Calculated properties

Task: estimate the VASP (PBEsol, Makov-Payne) result for threefold vacancy beside Nb and Sc in HfO2 at Δμ(O) = −4 eV.
Answer: energy depth of the first captured electron 1.66 eV, relaxation energy for the first trapped electron 0.907 eV, vertical excitation energy of the first trapped electron to the conduction band edge 2.56 eV, U parameter of the defect centre 0.368 eV and binding energy 0.600 eV

Q: What does our DFT code (r2SCAN, Freysoldt) give for lone Ga in Y2O3 at Δμ(O) = −2 eV?
A: The energy depth of the first captured electron is 0.206 eV, the vertical excitation energy of the first trapped electron to the conduction band edge is 1.55 eV, the U parameter of the defect centre is -0.644 eV and the binding energy is 0.000 eV.